[HSE06 hybrid DFT] 4H-SiC [P63mc], N atom occupying a C lattice site complexed with a B atom occupying a C lattice site, most stable geometry for each charge state (remark: its two charges lie on unlike sites or axes; not checked against measurements): CTL (+1/0) referenced to the valence band edge, cell volume changed hydrostatically by -1.5% = 0.296 eV, CTL (+1/0) referenced to the valence band edge, cell volume changed hydrostatically by +1.5% = 0.286 eV, (+1/0) charge transition level above the VBM at -2% biaxial strain in the (001) plane = 0.317 eV, (+1/0) charge transition level above the VBM at +2% biaxial strain in the (001) plane = 0.119 eV, (+1/0) charge transition level above the VBM at -1% strain under uniaxial stress along [100], most favorable defect orientation = 0.303 eV, (+1/0) charge transition level above the VBM at +1% strain under uniaxial stress along [100], most favorable defect orientation = 0.281 eV
[HSE06 hybrid DFT] wurtzite GaN [P63mc], Li on Ga's site next to interstitial F, in its lowest form at each charge (remark: not checked against measurements): CTL (-1/-2) referenced to the valence band edge, cell volume changed hydrostatically by -1.5% = 2.185 eV, CTL (-1/-2) referenced to the valence band edge, cell volume changed hydrostatically by +1.5% = 2.133 eV, (-1/-2) charge transition level above the VBM at -2% biaxial strain in the (001) plane = 2.256 eV, (-1/-2) charge transition level above the VBM at +2% biaxial strain in the (001) plane = 1.918 eV, (-1/-2) charge transition level above the VBM at -1% strain under uniaxial stress along [100], most favorable defect orientation = 2.142 eV, (-1/-2) charge transition level above the VBM at +1% strain under uniaxial stress along [100], most favorable defect orientation = 2.098 eV